Computed values

RPBE gives S diffusion along the Σ11 symmetric tilt grain boundary of fcc Rh with boundary plane (113) and tilt axis [1-10] (remark: the same calculation in r2SCAN missed its lab check) a solute segregation energy from the preferred site in bulk rhodium (negative for binding) of -0.63 eV.